Simulation summary

HfZrAu2Ge4 in #99, Al atom occupying a Ge lattice site (Al(Ge)) (next to 4 Au and 4 Hf), 1 in every 16 substituted; rev-vdW-DF2; density of states within about 0.4 eV of the Fermi level: 0.430 states/eV per atom
ZrTi3C2S2 in #156, (11-20) surface plane, 6.5 Å slab; PBEsol; work function: 3.72 eV
LaPtAl in #62; r2SCAN (remark: doubtful: it includes the strain energy of another functional's geometry); formation energy: -1.14 eV/atom
BeCd4Te5 in #44, (100) surface plane, 6.7 Å slab; r2SCAN; surface energy: 0.28 J/m2
Ti2WSi2 in #127, (100) surface plane, 9.7 Å slab; HSE06; work function: 4.35 eV
TiMoC in #160, neutral C-site vacancy (V(C)) (site 2 of 2), vs. pure elements, 24 atoms/cell; TPSS (remark: doubtful: it includes the strain energy of another functional's geometry); formation energy: 1.92 eV
Nb2CrFe3 in P63/mmc, Sc substituting for Nb, 1 in 12; r2SCAN (remark: doubtful); substitution energy: -0.04 eV
ErH3O3 in #176, (0001) surface plane, 5.2 Å slab; r2SCAN (remark: not the ground state); magnetic moment: 0.43 μB/atom
AlB2-type CrB2, (10-11) surface plane, 3.9 Å slab; BLYP+SOC; magnetic moment: 0.25 μB/atom
Hf3CoGa3 in #12; r2SCAN; volume: 17.1 Å³/atom
YCoSb2 in #129, (100) surface plane, 8.5 Å slab; HSEsol; density of states within about 0.2 eV of the Fermi level: 0.283 states/eV per atom; spin polarisation near the Fermi level: -25.21 %; largest spin moment on one atom: 1.758 μB
TaBSe in #166, neutral Ta self-interstitial (Ta(i)), vs. pure elements, 24 atoms/cell; rVV10; formation energy: 3.85 eV